Simulation summary

DFT-HSE06 gives tetragonal Cs₂SrZnBi₂ [P4̄m2] a volume of 42.8 Å³/atom.

optPBE-vdW gives the magnesium palladium oxide MgPd<sub>2</sub>O<sub>3</sub> [C2/m, No. 12] (cell parameters taken from MgNi<sub>2</sub>O<sub>3</sub>) a density of states within about 0.4 eV of the Fermi level of 0.410 states/eV per atom.

r²SCAN0 predicts that AlClIBr [P1, No. 1] (remark: doubtful: it includes the strain energy of another functional's geometry) has an energy of mixing from AlClBr2 and AlClI2 in the P1 structure of 8.602 meV/atom.

B1WC predicts that the Ti-Ru-Al compound TiRuAl<sub>2</sub> [F-43m, No. 216] (at a pressure of 4 GPa) has a theoretical band gap of 1.23 eV.

PBEsol+DMFT gives the hafnium nickel germanide HfNiGe [Pnma, No. 62] a largest lasting moment of a d shell in the paramagnet of 0.032 μB, a largest instantaneous moment of a d shell of 1.010 μB and a mass enhancement of the quasiparticles of 1.157.

DFT (LDA) predicts that Hf<sub>2</sub>BC [Amm2, No. 38] has a density of states within about 0.2 eV of the Fermi level of 0.337 states/eV per atom and a mean Fermi velocity of 4.982 10⁵ m/s.

OFR2 gives Ca2PtAuN [P4/mmm] a volume of 18.9 Å³/atom.

HISS gives Ba<sub>4</sub>SnSiSe<sub>8</sub> [Pm, No. 6] a theoretical band gap of 2.89 eV.

DFT-HSE06 predicts that the francium thallium scandium chloride Fr<sub>2</sub>TlScCl<sub>6</sub> [Fm-3m, No. 225] has a volume of 35.1 Å³/atom.

DFT-PBEsol predicts that In2PAs [I-42d] (remark: doubtful: the gap is so narrow that the bands may be crossed or inverted) has a theoretical band gap of 0.08 eV.

r²SCAN+rVV10 gives the vanadium tin oxide V<sub>6</sub>Sn<sub>2</sub>O [Fm-3m, No. 225] a volume of 13.8 Å³/atom.

DFT (LDA) gives the scandium yttrium nitride Sc<sub>2</sub>YN<sub>3</sub> [P-3m1, No. 164] (remark: without LO-TO splitting) a highest zone-center phonon frequency of 628 cm-1.